Simulation summary

r²SCAN+D4 gives ZnPt2Te2 in R-3m a net magnetization of 0.00 μB/atom.

r²SCAN+U gives Na8Cu4Ti3SnO16 in P-1 a bulk modulus of 111 GPa.

HSE06 predicts that KCu2ScB2S6 in P-3 has a net magnetization of 0.00 μB/atom.

r2SCAN predicts that the Sc3Ga2Al6Ge(401) surface in C2/m has a work function of 4.26 eV.

r2SCAN gives the Ta3W4B2(101) surface in Cmmm an E_surf of 3.39 J m⁻².

r²SCAN+rVV10 gives monoclinic MnSb2S4 a bulk modulus of 30 GPa.

a learned potential, on a structure that the potential relaxed and DFT didn't gives Ta3C2 in R3m a volume after relaxation with a machine-learning interatomic potential instead of DFT of 12.68 Å3/atom, a formation energy from a machine-learning potential on its own relaxed structure without DFT relaxation of -0.638 eV atom⁻¹ and a MLIP energy above competing phases (MLIP-relaxed structure, no DFT relaxation) of 101 meV/atom.

HSE06 gives SnGeSeS in Pmn21 a calculated Eg^dir of 1.65 eV and a calculated Eg (with SOC) of 1.23 eV.

r2SCAN gives tristrontium tungstate (Sr3WO6) in P21/c a bulk modulus of 102 GPa.

r2SCAN gives ScGeTe in P4/nmm a formation energy of -0.86 eV atom⁻¹.

HSE06 predicts that Sr2AlSiBO7 in P21 has a calculated Eg^dir of 6.41 eV.

r²SCAN, with HSE06's ε∞ gives CaMgMn2O4 in Pc a maximum phonon frequency ω_max at Γ (with NAC) of 628 1/cm.

r²SCAN+U gives Fe6O7 in P21/c a net magnetization of 0.00 μB/atom.

r2SCAN predicts that LiBeAlO3 in R3m has a formation energy of -2.94 eV atom⁻¹.

r²SCAN+U with independent particles and r²SCAN+U's gap gives perovskite calcium manganese oxide in Pnma a spread in the absorption edge across light polarizations of 0.02 eV, an independent-particle electronic dielectric constant of 8.12, an optical absorption coefficient α at 589 nm of 23.48 per μm and a photovoltaic efficiency limit for an absorber thickness of 50 nm of 23.5 %.

r2SCAN predicts that the ZrNb8(0001) surface in R-3 has an E_surf of 2.32 J m⁻².

r²SCAN with independent particles and G0W0's gap gives Li2Ca7Mg12P12S2 in P3m1 (gap: G0W0, wavelength: 589, thickness: 500) a spread in the absorption edge across light polarizations of 0.06 eV, an optical absorption coefficient α at 589 nm of 0.00 per μm, a photovoltaic efficiency limit for an absorber thickness of 500 nm of 0.4 % and an independent-particle electronic dielectric constant of 5.98.

r2SCAN gives Dy2IrAu in Fm-3m a calculated density of 14.02 g/cm^3, a decomposition energy (negative if stable) of 37 meV/atom and a density of states at the Fermi energy of 0.50 per eV per atom.

r²SCAN+U gives K2Mn3Fe2O10 in C2/m a calculated density of 3.63 g/cm^3 and a decomposition energy (negative if stable) of 0 meV/atom.

r²SCAN+rVV10 gives ordered Cd0.5Zn0.5Sb2 in P41 an atomic volume of 32.9 Å3/atom.

G₀W₀@r²SCAN (with r²SCAN's spin-orbit coupling added) gives TlYO3 in P63cm a calculated min. direct gap (G0W0, incl. SOC) of 2.65 eV and a calculated minimum direct gap minus fundamental gap from G0W0 with spin-orbit coupling of 0.18 eV.

r2SCAN gives Na3Ti4O8 in R-3m a rigidity modulus of 61 GPa and an E of 154 GPa.

r2SCAN predicts that SiPS in Pnna has an atomic volume of 22.3 Å3/atom.

rev-vdW-DF2 gives MoSiSe2S2 in P3m1 an atomic volume of 19.5 Å3/atom.